Calculated properties

formula  symmetry  case  theory  remark  result
tetragonal Ti2CN  I41/amd, no. 141  Cl bound to the C vacancy, Cl coordinated by 6 Ti, 5 N and 7 C, one N atom moved onto a site of C, vacancy formation energy included, Cl supplied by HCl releasing H2, removed C referenced to elemental C  DFT (r2SCAN)  not checked against measurements  solution energy without ZPE correction 2.75 eV; heat of solution with zero-point correction 2.77 eV
amorphous In-Zn mixed oxide with a molar In-to-Zn ratio of 1:3  -  In atom (bonded to 5 O; 2.85 Å from the defect) at interstitial H (charge +1; as a hydroxyl; nearest metals Zn at 2.4 Å, Zn at 2.5 Å, In at 2.6 Å, In at 2.9 Å and Zn at 2.9 Å)  DFT (r2SCAN)  not checked against measurements; a learned potential made the glass; includes a lasting rearrangement of the glass; without the cell's charged background, about 0.2 eV higher per unit of positive charge; with the core hole its sign may differ  initial-state In 1s core-level binding energy shift relative to the In average in the defect-free film -0.19 eV; initial-state In 1s core-level binding energy shift relative to the same atom in the defect-free structure -0.09 eV
V2AlC  P63/mmc  Mn migration by the vacancy mechanism, on Al's site, paired with a vacancy of Al  RPBE on r2SCAN geometries  not checked against measurements  vacancy–solute binding energy, positive for attraction -0.06 eV
reaction Ru(EtCp)(dmpd)* → Ru(CH3C(CH)CHC(CH2)CH3)(EtCp)* + H* on Ru(10-15)  -  dmpd: 2,4-dimethylpentadienyl  harmonic transition-state theory on optB88-vdW//rev-vdW-DF2  the same calculation in rev-vdW-DF2 missed its lab check on barriers; an adsorbate's ring lies on the surface, and has nearly left its metal  log10(k_rev/s⁻¹) at 300 °C, per site at unit coverages -2.4
fluorinated wurtzite ZnO(10-10) with 11.9 F per nm²  -  C atom (in C2H6In; bonded to 3 H and In; C-In 2.15 Å) of reacted InMe3 (split into C2H6In (on F and O) and CH3 (on Zn)), adsorbate coverage of 0.75 per nm²  r2SCAN ΔSCF on r2SCAN+rVV10 geometries  its lab check passed, but had no case like this; the surface is metastable, as it has a lower form; other products may be lower  EB(C 1s) (adsorbate-free surface E_vac = 0, calibrated to one experimental line) 290.10 eV
bare monoclinic HfO2(-111)  -  F atom (in F5W; bonded to W; 1.9 Å above the adsorbate-free surface's top heavy atom; one of 2 alike) of the adsorbed product of the step WF6 → WF5* + F*, coverage 0.76 per nm²  HSE06 ΔSCF on r2SCAN+rVV10 geometries  its lab check passed, but had no case like this; the product may have lower forms; less sure, as electrons probably drifted into a level that the hole pulls down  EB(F 1s) (adsorbate-free surface E_vac = 0, calibrated to one experimental line) 690.61 eV
4H-SiC:V (P63mc, [V] = 1.3×10²¹ cm⁻³, 2.78% of Si sites)  -  ordered array of neutral impurities on quasi-cubic (k) sites, 4 nearest-neighbor C, pure host's r2SCAN lattice, local symmetry C1h, spin-orbit coupling neglected  DFT (r2SCAN)  not checked against measurements; another form is close in energy, and other methods may prefer it; one dopant per cell can't show mixed charge states  number of free carriers each dopant contributes to the host bands 0.00
amorphous indium gallium zinc oxide with an atomic ratio of In:Ga:Zn = 1:4:1  -  Ga atom (with a share of the trapped electrons; neighbours O at 1.90, 1.91 and 1.93 Å; nearest metal In at 2.68 Å; 3.85 Å from the defect) at interstitial H (charge -1; as a hydroxyl; nearest metals Ga at 2.5 Å, In at 2.7 Å, In at 2.8 Å, In at 3.2 Å and Ga at 3.2 Å)  HSE06 ΔSCF on r2SCAN geometries  not checked against measurements; a learned potential made the glass; metals trap two of the electrons, and in HSE06 such forms are almost never as stable as charge +1; without the cell's charged background, about 0.2 eV higher per unit of positive charge  EB(Ga 2p) − ⟨EB(Ga 2p, defect-free film)⟩ -1.18 eV
an O vacancy holding one H in amorphous In-Ge oxide (In:Ge = 5:1)  -  mean over sites  DFT (r2SCAN)  a learned potential made the glass; not checked against measurements  ΔEr per H, empty vacancy (charge 0) + H2(g) → filled vacancy (charge +1), Fermi level at the conduction-band minimum, negative = exothermic -0.66 eV; ΔEr per H, empty vacancy (charge +2) + H2(g) → filled vacancy (charge +1), Fermi level at the conduction-band minimum, negative = exothermic 0.02 eV
NH2/NH-terminated β-Si3N4(0001) (6.0 NH2 nm⁻², 6.0 NH nm⁻²)  -  reaction N-H* + Ni(iPr-amd)2 → N-Ni(iPr-amd)* + HiPr-amd (first ligand exchange; iPr-amd = N,N'-diisopropylacetamidinato), 1.50 nm² surface cell  r2SCAN+rVV10  -  bond distance of the new Ni-N bond in the product state 1.92 angstrom
one Fe atom adsorbed on Si(111) with each topmost Si atom capped by a single Cl  -  -  r2SCAN+rVV10  this method missed its lab check on metal adatoms; the adatom is metastable, as it's lower once it enters or rearranges the surface  adsorption energy relative to the free atom (negative = bound) -2.877 eV
Si(CH3)(OH)2–NHSiH3 + H2O (aqueous Si–N cleavage assisted by NH3, SiCN cluster model)  -  microsolvated by 3 extra waters, 1 mol/L etchant, associative route  PBE0-D3(BJ)/SMD//B3LYP-D4  this method missed its lab check  Gibbs free energy of the reactant complex relative to the separated reactants at 25 °C 19.9 kJ mol⁻¹; Gibbs energy of activation for TS1 measured from the separated reactants (Si-O formation and H transfer, 25 °C) 64.4 kJ mol⁻¹; G_rel of the 1st intermediate (adduct, T = 25 °C, referenced to separated reactants) 64.4 kJ mol⁻¹; Gibbs energy ΔG of transition state 2 (transfer of hydrogen) relative to the infinitely separated reactants at 25 °C 74.8 kJ mol⁻¹; G(INT2, adduct) − G(separated reactants) at 25 °C 44.7 kJ mol⁻¹; Gibbs free energy of the product complex relative to the separated reactants at 25 °C -19.3 kJ mol⁻¹
CHC* → C2* + H* on Si/Ti-terminated Ti5Si3(0001)  -  -  harmonic transition-state theory on r2SCAN+rVV10//rev-vdW-DF2  the same calculation in rev-vdW-DF2 missed its lab check on barriers; run without spin, with rev-vdW-DF2's change with spin added; the program warned about an electronic state  base-10 logarithm of the forward reaction rate constant in s⁻¹ at 200 °C 0.1; base-10 logarithm of the forward reaction rate constant in s⁻¹ at 300 °C 2.4; base-10 logarithm of the forward reaction rate constant in s⁻¹ at 400 °C 4.0
hexagonal NbB2  P6/mmm, no. 191  Cl bound to the B vacancy, Cl adjacent to 1 B, relative to the vacancy-free host and Cl2 gas, pure B as reservoir for the removed B  DFT (r2SCAN)  not checked against measurements; the real crystal is probably full of vacancies, unlike this ideal one  solution energy without ZPE correction 8.09 eV; heat of solution with zero-point correction 8.13 eV
gaseous WO(OMe)2  -  name: dimethoxooxotungsten  G0W0@ωB97X-D3(BJ)//ωB97X-D3(BJ)  not checked against measurements  IE of occupied level 1, numbered from the top with degenerate levels merged 7.2 eV; IE of occupied level 2, numbered from the top with degenerate levels merged 11.5 eV; IE of occupied level 3, numbered from the top with degenerate levels merged 12.0 eV; IE of occupied level 4, numbered from the top with degenerate levels merged 12.4 eV; IE of occupied level 5, numbered from the top with degenerate levels merged 13.4 eV; IE of occupied level 6, numbered from the top with degenerate levels merged 16.1 eV
Al(C5H7O2)I2 adsorbed on Al-terminated NiAl(100)  -  acac: acetylacetonate  rev-vdW-DF2  -  maximum C–O bond distance in the adsorbate 1.51 angstrom; maximum Al–I bond distance in the adsorbate 2.94 angstrom
amorphous InGaZnO4 with a surface OH density of 6.9 nm⁻²  -  band of the Al-O stretch of OH bonded to Al and In (one mode per cell) at the reacting site before the step O-H* + O-AlCl2* → (O)2AlCl* + HCl (earlier: AlCl3 monomer binds at O-H and loses Cl as HCl), cell area 1.2 nm²  rev-vdW-DF2  one small patch, and a learned potential made the glass; other bonds also changed, which the equation doesn't show  average length of the stretching bonds 1.801 angstrom
amorphous indium gallium zinc oxide with an atomic ratio of In:Ga:Zn = 4:1:1  -  In atom (bonded to 6 O at 2.05 to 2.46 Å), melt-quench model no. 6, without defects  r2SCAN with semicore states  such values missed their lab check, which had only other elements; a learned potential made the glass  ¹¹⁵In NMR quadrupolar coupling parameter C_Q 221 MHz
amorphous indium gallium zinc oxide with an atomic ratio of In:Ga:Zn = 2:1:1  -  O atom (neighbours Ga at 1.91 Å (which has 4 O), In at 2.21 Å (5 O), In at 2.22 Å (6 O), In at 2.29 Å (6 O); 3.23 Å from the defect) at an O vacancy holding one H (charge 0; as H on metal; the missing O was bonded to 2 In and 1 Ga; nearest metals In at 1.7 Å, Ga at 2.0 Å, In at 2.2 Å, Zn at 3.8 Å and In at 3.9 Å)  LAK on r2SCAN geometries  a learned potential made the glass; it may ionize in a larger cell; this form is never the stable one in HSE06  Ns↑ − Ns↓ in the atom's PAW sphere 0.008 electrons; atomic p spin population (PAW sphere) 0.070 electrons
cubic TaC  Fm-3m, no. 225  sulfur at an interstitial site, most stable, S replaces an C atom and kicks it out, 1 C and 6 Ta around S, host C displaced off lattice sites, S chemical potential from S2 molecules in the gas phase  RPBE on rescaled r2SCAN geometries  not checked against measurements; the small cell strains the interstitial, raising its energy  solution energy without ZPE correction 6.56 eV; heat of solution with the ZPE correction calculated in r2SCAN 6.61 eV
O vacancy near the interface of Hf0.5Zr0.5O2/SiO2 on the Si(001) substrate  -  1.1 Å into the amorphous Hf0.5Zr0.5O2 from interface 2, the first interface of SiO2 with Hf0.5Zr0.5O2, at a site bonded to 1 Hf + 2 Zr  hybrid DFT (HSE06)  one site in one model; not converged with the cell's size; a lower structure may be missing; this method missed its lab check  effective correlation energy U_eff at charge state +1 0.00 eV
amorphous indium gallium zinc oxide with an atomic ratio of In:Ga:Zn = 3:1:1  -  nearest metal to an H on metal at an O vacancy holding one H (charge +1)  r2SCAN ΔSCF  not checked against measurements; a learned potential made the glass; without the cell's charged background, about 0.2 eV higher per unit of positive charge  Zn 2p ⟨ΔEb⟩ over 6 Zn sites (zero at the mean Zn binding energy of the film without defects) 0.31 eV; lowest Zn 2p chemical shift from the mean zinc binding energy in the defect-free film (6 sites where the atom is zinc) 0.06 eV; ΔBE(Zn 2p) relative to the Zn mean in the defect-free film (max of 6 Zn sites) 0.62 eV
diamond-cubic Ge  Fd-3m, no. 227  sulfur–vacancy pair, at the measured lattice, charge -1, spin 1/2, about Cs symmetry, nucleus: Ge with 4 Ge at 2.46 to 2.53 Å, 2.53 Å from the atom with the most spin, mean of 2 alike  hybrid DFT (HSE06)  probably depends on the cell's size; sensitive to the k-mesh  net unpaired spin inside the atomic Voronoi polyhedron 0.070 electrons; Ns↑ − Ns↓ in the atom's PAW sphere 0.008 electrons; PAW-sphere p spin population of the atom 0.032 electrons; d-orbital spin population in the atom's PAW sphere 0.002 electrons
YF3 (010) surface  -  reaction Y* + 3 F* + 2 CO(g) → Y vacancy + YF3(CO)2(g) at a top Y atom (originally bonded to 8 F), 1.66 nm² surface cell  rev-vdW-DF2//r2SCAN+rVV10  not checked against measurements  overall reaction energy, normalized per atom removed 4.64 eV